{"compound": "ZnGa2S4", "space_group": "I-4, #82", "system": "lattice fixed to that of ZnGa2Se4", "method": "GGA-PBEsol", "frequency of the lowest Γ-point optical mode (negative values denote imaginary frequencies) [cm^-1]": 98.20, "relative permittivity εr (electronic contribution, averaged over directions)": 5.948, "direction-averaged n(0)": 2.439}